Simulation summary

With hybrid DFT (HSE06), we obtain for a neutral Ni vacancy in V2NiAu (space group P4/mmm) (32-atom cell, from the pure elements) (remark: doubtful: it includes the strain energy of another functional's geometry) a formation energy E_f of 1.97 eV.

With hybrid DFT (HSE06), we obtain for a zirconium-on-niobium substitution (4-fold site) in orthorhombic NaNb3O8 (space group Pmmn) (1 in 12) a substitution energy of 0.99 eV.

Calculations on the (11-20) surface of Zr4CN3 (space group P-3m1) (8.0 Å film) with HISS yield an electronic DOS in a window of about ±0.2 eV centered on the Fermi energy of 0.429 states/eV per atom.

Calculations on triclinic CoNiAl12 (space group P-1) with DFT (r2SCAN) yield a theoretical band gap of 0.00 eV.